Formula; Space group; Case; Theory; Remark; Computed band gap [eV]
cubic Zn3PbTe4; P-43m; -; HSE06; -; 0.55
HgZnSe2; Pmn21; -; evGW@r²SCAN; -; 0.63
RhCu2Al2; Cm; -; r2SCAN; -; 0.00
orthorhombic ordered Mg0.5Cd0.5As2; P2221; (2,2) superlattice; HSE06; -; 1.44
rhombohedral ordered Sc0.5In0.5N; R3m; -; r²SCANh; -; 2.21
trigonal ScInWO6; P-31c; -; HSE06; -; 4.11
cubic BaFeO3; Pm-3m; -; SCAN+rVV10; -; 0.00
OsAlCl6; R-3m; -; r2SCAN; "not the ground state; doubtful: the run may have ended in a false, metastable or unconverged electronic or spin state"; 0.00